Simulation summary

alpha-cristobalite SiO2(101) with mixed OSiMe3/OH termination (2.4 and 2.4 groups/nm², respectively), band of the umbrella of CH3 bonded to Si (12 modes per cell), 1.6 nm² supercell
functional: r2SCAN+rVV10
remark: not checked against measurements; one of several forms of this termination
surface-normal component of the infrared intensity per cell: 81 km/mol

Si(100)-(2×1) surface made up of H–Si–Si–OH dimers with all OH groups on one side of the row, band of the rock of CH3 bonded to Si (mixed with the antisymmetric Si-C stretch of CH3 bonded to Si; the 2nd highest in wavenumber of 3 such; 2 modes per cell) at the reacting site after the step O-H* + SiMe3(NMe2) → O-SiMe3* + HNMe2, 1.2 nm² supercell
functional: rev-vdW-DF2
remark: not checked against measurements; the product may have lower forms
surface-normal component of the infrared intensity per cell: 1.5 km/mol

α-Al2O3(0001) (hydroxylated, bridging OH: 15.3 nm⁻²), band of the umbrella of CH3 bonded to Si (3 modes per cell) at the reacting site after the step O-H* + SiMe3(NMe2) → O-SiMe3* + HNMe2, 1.4 nm² supercell
functional: PBEsol
remark: not checked against measurements; the product may have lower forms; rough, from few k-points
in-plane IR intensity per cell (x + y): 100 km/mol

β-Si3N4(0001) functionalized with NH2 at 6.0/nm² and NH at 6.0/nm², band of the bend of NH bonded to two Si (one mode per cell) at the reacting site after the step N-H* + SiMe3Cl → N-SiMe3* + HCl, 1.5 nm² supercell
functional: r2SCAN+rVV10
remark: not checked against measurements; the product may have lower forms
surface-normal component of the infrared intensity per cell: 69 km/mol

hydroxylated m-HfO2(-111) with 2.3 terminal and 2.3 bridging OH groups per nm², band of the C-C stretch of CH bonded to two C (the 2nd highest in wavenumber of 3 such; one mode per cell) at the reacting site after the step OH* + aniline → NHPh* + H2O, 1.3 nm² supercell
functional: rev-vdW-DF2
remark: not checked against measurements; the product may have lower forms
surface-normal component of the infrared intensity per cell: 0.0 km/mol

bare Ge(100), with buckled dimers (p(2×2)), band of the Hf-Cl stretch of Cl bonded to Hf (2 modes per cell) at the reacting site after the step HfCl4 → HfCl3* + Cl*, 1.3 nm² cell
functional: PBEsol
remark: not checked against measurements; the product may have lower forms; rough, from few k-points
in-plane IR intensity per cell (x + y): 210 km/mol